{"compound": "MgSe3Sn2", "space_group": "C2/c, No. 15", "method": "vdW-DF-cx", "remark": "doubtful: the gap is so narrow that the bands may be inverted", "CBM effective mass [m0]": 0.19}